First-principles data

| formula | space group | case | theory | remark | result | experiment |
|---|---|---|---|---|---|---|
| wolframite InTaO4 | P2/c | - | G0W0@r2SCAN (with r2SCAN's spin-orbit coupling added) | - | computed excess of the least direct gap over the band gap by G0W0 with spin-orbit coupling 0.21 eV | - |
| monoclinic Sr$_8$AgCu$_{15}$O$_{16}$ | C2/m | - | HSE | - | formation energy -1.42 eV/atom | - |
| orthorhombic InAsO$_3$ | Pnma | - | r²SCAN | - | volume 12.5 Å³/atom | - |
| chalcopyrite copper aluminum telluride | - | - | GGA-PBEsol | - | formation energy -0.29 eV/atom | - |
| tetragonal SrSm$_2$S$_2$F$_4$ | I4/mmm | - | r2SCAN+rVV10 | - | shear modulus 56 GPa; Young's modulus 143 GPa | - |
| Ag2 Hg1 Se2 Sn1 Te2 | C2, monoclinic | - | a search for surface states (r2SCAN+rVV10) | a narrow gap among heavy atoms, without spin-orbit coupling | computed reach of empty surface states into the gap 0.00 eV; computed reach of filled surface states into the gap 0.00 eV; computed part of the gap that surface states fill 0.00 eV | - |
| L12 NbZn$_3$ | - | - | r²SCAN | - | shear modulus 81 GPa; Young's modulus 204 GPa | - |
| tetragonal Cu$_3$SbSe$_4$ | I-42m | - | r²SCAN | - | density 5.77 g/cm³; energy above competing phases -7 meV/atom; cohesive energy 3.28 eV/atom; states at Fermi level 0.25 per eV per atom | density 6 g/cm³ (298 K, pycnometric) |
| orthorhombic SrCaGe | Pnma | - | HSE | - | formation energy -0.66 eV/atom | - |
| orthorhombic NaScP$_2$S$_6$ | Fdd2 | - | HSE | - | formation energy -0.99 eV/atom | - |
| Zn3TeSe2 | Cc | - | HSE06+D3 | - | computed least direct gap 2.34 eV; computed band gap with spin-orbit coupling 2.15 eV; density 5.59 g/cm³; energy above competing phases 13 meV/atom | - |
| orthorhombic Al$_2$VO$_5$ | Cmcm | - | a search for hops corrected in HSE06 (with a learned potential, which alone relaxed some or all structures) | - | migration barrier for interstitial Cu along the easiest path, by HSE06 1.185 eV | - |
| tetragonal Ga$_2$GeSe | I-42d | elements: metals | r²SCAN | - | energy of the cheapest swap of two unlike atoms 1.16 eV | - |
| tetragonal gold dioxide | P4$_2$/mnm | - | r²SCAN | - | density 10.73 g/cm³; cohesive energy 2.93 eV/atom; states at Fermi level 0.277 per eV per atom | - |
| rhombohedral HgCd$_2$O$_3$ | R-3m | - | an optimally tuned hybrid with spin-orbit coupling | - | computed band gap 1.44 eV | - |
| cubic RhPtBeZn | F-43m | (100) face | r²SCAN | - | work function 4.59 eV | - |
| monoclinic InRuO$_4$ | P2/c | - | r²SCAN | - | shear modulus 75 GPa; Young's modulus 199 GPa | - |
| monoclinic Y$_7$Cu$_{16}$IrO$_{32}$ | C2 | - | r2SCAN+U | - | volume 10.8 Å³/atom | - |
| orthorhombic titanium diarsenide | Pnnm | (100) face | r²SCAN | - | surface energy 0.92 J/m2 | - |
| hexagonal Li$_2$Ni$_{12}$P$_7$ | P-6 | (10-10) face, slab: large | r²SCAN | - | adsorption energy of F by r2SCAN -1.26 eV | - |
| PrZrO2N | P21/c | - | HSE | 4f levels left out | computed least direct gap 3.18 eV | - |
| cubic CoGe$_{53}$ | F-43m | - | HSE | - | computed band gap 0.00 eV | - |
| monoclinic Bi$_7$Cu$_{16}$O$_{28}$(PO$_4$) | C2 | - | r2SCAN+U | - | largest atomic moment 0.63 μB; magnetisation 0.00 T | - |
| Ti5Al2C3 | R-3m | dilute Fe solute | r²SCAN | - | heat of solution of Fe 1.16 eV; heat of solution of Fe at saturation 1.36 eV; change of volume by one atom of Fe -2.0 Å³ | - |
| cubic Zr$_2$TcCo | Fm-3m | (331) face | r²SCAN | - | surface energy 2.38 J/m2 | - |
| rhombohedral LuYO$_2$F$_2$ | R3m | - | r²SCAN | - | density 7.25 g/cm³; energy above competing phases 12 meV/atom; cohesive energy 6.82 eV/atom | - |
| rhombohedral barium orthoarsenate | R-3m | - | r²SCAN | - | computed band gap 5.17 eV | - |
| orthorhombic La$_2$ZrO$_5$ | Pnma | (101) face | r2SCAN+rVV10 | - | ionization energy 5.17 eV | - |
| LaNi3Cu2 | P6/mmm | - | r²SCAN | - | density 8.47 g/cm³; energy above competing phases 1 meV/atom; cohesive energy 4.50 eV/atom; states at Fermi level 0.56 per eV per atom | - |
| LuAlO3 | Pnma | - | HSE | - | computed band gap 7.84 eV | - |
| monoclinic Lu$_2$Mo$_4$O$_{15}$ | P2$_1$/c | - | r2SCAN+U | - | shear modulus 32 GPa; Young's modulus 79 GPa | - |
| trigonal Li$_2$Zn$_2$W$_2$O$_9$ | P-3c1 | - | HSE | - | computed band gap 4.37 eV | - |